Computed values

Task: estimate the MACE-MPA-0 (machine-learned potential) result for a (001)-oriented Y3Pt surface (Pnma, #62) (film 16.1 angstroms in thickness).
Answer: surface energy per unit area 0.91 J/m²

Q: What does hybrid DFT (HSE06) give for a (110)-oriented LaY5Al4 surface (P4/mmm, #123) (film 10.0 angstroms in thickness) (remark: doubtful: it includes the strain energy of another functional's geometry)?
A: The surface energy per unit area is 1.07 J/m².

Q: What does GFN1-xTB (tight binding) give for In3Ga4P7 (R3m, #160)?
A: The bulk modulus is 71 GPa.

Task: estimate the LDA+U result for FrCsMn2Br6 (P-6m2, #187) (remark: not the ground state).
Answer: total magnetic moment per atom 1.00 Bohr magnetons per atom

Task: estimate the OFR2 result for the (110) surface of Heusler HfPd2Sn (Fm-3m) (11.5 Å film).
Answer: density of states within about 0.2 eV of the Fermi energy 0.610 states/eV per atom

Task: estimate the DD-r2SCANH result for B replacing Si in barium orthosilicate (Ba2SiO4) (P2_1/m, #11) (1 out of 8) (remark: doubtful).
Answer: theoretical largest gap near EF 4.126 eV

Q: What does HISS give for a (010)-oriented La5YSb6 surface (C2/m, #12) (film 20.4 angstroms in thickness)?
A: The vacuum work function is 3.70 eV.

Task: estimate the PBEsol+DMFT result for a (110)-oriented CrMn2Si surface (Fm-3m, #225) (film 5.9 angstroms in thickness).
Answer: largest long-lived d-shell local moment in the paramagnetic state 1.275 μB, largest instantaneous d-shell magnetic moment 2.358 μB and quasiparticle mass renormalisation 2.248

Q: What does DFT (r2SCAN) give for ZrCu4Al (F-43m, #216)?
A: The a-axis lattice constant is 6.914 Å.

Q: What does r2SCAN+rVV10 give for a (110)-oriented AuIn6Bi2 surface (P2/m, #10) (film 7.6 angstroms in thickness)?
A: The vacuum work function is 4.03 eV.

Q: What does DFT (r2SCAN) give for Al replacing Ga in Mn3Ga (P2_1/m, #11) (1 out of 8)?
A: The density of states within about 0.4 eV of the Fermi energy is 0.667 states/eV per atom and the maximum local spin moment is 3.863 μB.

Q: What does BEEF-vdW give for RuPtCuAl6 (P4mm, #99)?
A: The density of states within about 0.4 eV of the Fermi energy is 0.406 states/eV per atom.